A loss peak (mostly the symmetric C-H stretch of CH3 bonded to Si) in the infrared difference spectrum (after less before, reacting groups only, field normal to the surface, 20 cm-1 line width) of the step O-SiMe3* + AlMe3 → O-AlMe2* + SiMe4 (earlier: SiMe3(NMe2) binds at O-H and loses NMe2 as HNMe2) on α-cristobalite SiO2(101) with 4.9 single silanols per nm² (1.6 nm² cell) was studied in r2SCAN+rVV10 (remark: not checked against measurements; the product may have lower forms), where its infrared intensity lost (per cell, as that of one line of the same height) equals 2.1 km/mol.